DFT results

r2SCAN predicts that orthorhombic Hf2N2O (Cmc21) (remark: doubtful) has a directionally averaged hole effective mass (harmonic mean) of 2.016 m_e. WC predicts that orthorhombic ordered CdSe0.25Te0.75 (Pmm2) (-1.5% biaxial strain in the (100) plane) has a directionally averaged hole effective mass (harmonic mean) of 0.140 m_e.